At the DFT-r2SCAN level, Al2GeO5 in C2/c shows a magnetic moment of 0.0 μB per atom. At the DFT-r2SCAN level, Cu3Au-type InMg3 shows a magnetic moment of 0.0 μB per atom. At the DFT-PBEsol level, Ga3SiTiV11 in Cm shows a magnetic moment of 0.0 μB per atom. At the DFT-r2SCAN level, MnRh2Sc in P4/mmm (remark: the magnetic order is undecided) shows a magnetic moment of 1.1 μB per atom. According to rev-vdW-DF2, CaN2O2Ti2 in R-3m has a magnetic moment of 0.0 μB per atom. According to r2SCAN+rVV10, GaSe3W in P3 has a magnetic moment of 0.0 μB per atom. At the r2SCAN+rVV10 level, B2LiSr in P4/mmm shows a magnetic moment of 0.0 μB per atom. At the DFT-r2SCAN level, Pd2AgZn in P4/mmm shows a magnetic moment of 0.0 μB per atom. According to DFT-r2SCAN, Cs3Al3Ti4SiO16 in P-42m has a magnetic moment of 0.0 μB per atom. At the r2SCAN+D4 level, MgHfTe2IBr in P3m1 shows a magnetic moment of 0.0 μB per atom. At the r2SCANh level, In5IrO8SSi2Sn in I4 shows a magnetic moment of 0.0 μB per atom. At the r2SCAN+rVV10 level, LaSi5Sr2 in Cmcm shows a magnetic moment of 0.0 μB per atom. According to r2SCAN+rVV10, Ba3Bi2O in Pbam has a magnetic moment of 0.0 μB per atom. At the DFT-PBEsol level, Si3Tc5 in I4/mcm shows a magnetic moment of 0.0 μB per atom. At the r2SCAN+rVV10 level, Bi3In3Ni7PbThZr6 in R3 shows a magnetic moment of 0.0 μB per atom. At the HSEsol level, F6GaIn in Fm-3m shows a magnetic moment of 0.0 μB per atom.